* reduced-density amorphous InGaZnO₄ (ρ = 5.53 g cm⁻³), In atom (bonded to 6 O at 2.12 to 2.28 Å), defect-free, quenched sample 2: r²SCAN with semicore states (remark: such values missed their lab check, which had only other elements; a learned potential made the glass) C_Q(¹¹⁵In) -146 MHz
* Ca-substituted wurtzite ZnO (25% cation-site substitution), (0001) film at 0% biaxial strain, one quasi-random Zn36Ca12O48 cell: r²SCAN+rVV10 (remark: not checked against measurements) cell parameter a 3.370 Å, lattice parameter c 5.202 Å
* gas-phase BH(CO) fragmenting into B(CO) and atomic hydrogen: CCSD(T)//ωB97X-D3(BJ) (remark: not checked against measurements) dissociation energy at 0 K 4.35 eV
* aqueous scission of the silicon–oxygen bond in SiF₃-OSiF₃ (a molecular model for SiO₂) by HF in the presence of H₃O⁺, 3 further explicit waters, etchant at 1 mol/L, its parts already together, associative path: r²SCAN-D4/SMD//B3LYP-D4 (remark: this method missed its lab check; the change with temperature is unreliable; rough, as its top isn't a saddle) per-bond log10 TST rate (rate in s⁻¹) for 1 M preassociated etchant at T = 80 °C 6.3
* clean (001) surface of germanium with 2×1 periodicity, reaction Al (adatom) + Ge (top layer) → Al (top layer) + Ge (adatom) (an adatom's exchange into the top layer), 2.56 nm² cell: rev-vdW-DF2//r²SCAN+rVV10 (remark: not checked against measurements) activation barrier 0.45 eV, reverse barrier height E_b,rev 0.39 eV
* In-substituted wurtzite AlN (8.33% of all cation sites) with substitution limited to every second c-plane cation layer, stress-free, Al44In4N48 cell: DFT (r2SCAN) (remark: not checked against measurements) cell parameter a 3.142 Å, lattice parameter c 5.046 Å
* TiSi2 (Fddd), Se on Si's site at the stacking fault on (001), with a shift of 1/4[110], axes b < a < c: PBEsol on r²SCAN geometries (remark: not checked against measurements) E_seg at the site nearest the fault plane, negative for binding -0.174 eV
* decomposition of surface-bound CN into carbon and N adatoms on Ni(111): r²SCAN+rVV10//rev-vdW-DF2 (remark: not checked against measurements) reaction energy at infinite separation of the adsorbed species 0.78 eV